| Formula | Case | Functional | Remark | Result |
|---|---|---|---|---|
| defect complex of an oxygen vacancy and an added chlorine atom near the a-Al2O3/a-InGa3Zn2O8 heterointerface | 0.3 Å into the a-InGa3Zn2O8 from interface 1 | DFT (r2SCAN) | one site in one model; not checked against measurements | binding energy (positive if bound) relative to a free Cl atom (charge +1 before and after) 3.49 eV |
| oxygen vacancy with incorporated chlorine near the interface of amorphous SiO2 on amorphous InGaZnO4, model 2 | 0.5 Å into the a-InGaZnO4 from interface 2 | HISS | one site in one model; the defect moves or rebonds away from this site; a lower structure may be missing; includes a wider rearrangement of the stack; not checked against measurements | binding energy (positive if bound) relative to a free Cl atom (Fermi level at the VBM of amorphous InGaZnO4) 0.05 eV; binding energy (positive if bound) relative to a free Cl atom (Fermi level at mid-gap of amorphous InGaZnO4) 1.82 eV; binding energy (positive if bound) relative to a free Cl atom (Fermi level at the CBM of amorphous InGaZnO4) 3.60 eV |
| V_O + Cl near the interface of a-Al2O3 on bixbyite In2O3(001) | 1.9 Å into the a-Al2O3 from interface 1 | DFT (r2SCAN) | one site in one model; includes a wider rearrangement of the stack; a lower structure may be missing; not checked against measurements | binding energy (positive if bound) relative to a free Cl atom (Fermi level at the VBM of bixbyite In2O3) 0.20 eV; binding energy (positive if bound) relative to a free Cl atom (Fermi level at mid-gap of bixbyite In2O3) 1.03 eV; binding energy (positive if bound) relative to a free Cl atom (Fermi level at the CBM of bixbyite In2O3) 1.86 eV |
| defect complex of an oxygen vacancy and an added chlorine atom near the a-Al2O3/a-InGaZnO4 heterointerface | 0.7 Å into the a-InGaZnO4 from interface 2 | HISS | one site in one model; not checked against measurements | binding energy (positive if bound) relative to a free Cl atom (charge +1 before and after) 4.98 eV |
| defect complex of an oxygen vacancy and an added chlorine atom near the a-HfO2/a-In2O3 heterointerface | 2.0 Å into the a-HfO2 from interface 1 | HISS | one site in one model; a lower structure may be missing; includes a wider rearrangement of the stack; not checked against measurements | binding energy (positive if bound) relative to a free Cl atom (Fermi level at the VBM of amorphous In2O3) 3.02 eV; binding energy (positive if bound) relative to a free Cl atom (Fermi level at mid-gap of amorphous In2O3) 1.54 eV |
| an As dangling bond (backed by one Al, one Ga and one In) with added Cl near the interface of Al2O3 on As-terminated In0.5Ga0.5As(001) | 0.8 Å into the In0.5Ga0.5As from interface 2, the lower As-terminated (001) face of In0.5Ga0.5As against Al2O3 | HISS | one site in one model; the defect moves or rebonds away from this site; the site was built around H, so may be tight; a lower structure may be missing; the passivant doesn't stay bonded at the defect; not checked against measurements | binding energy (positive if bound) relative to a free Cl atom (Fermi level at the VBM of In0.5Ga0.5As) 1.63 eV |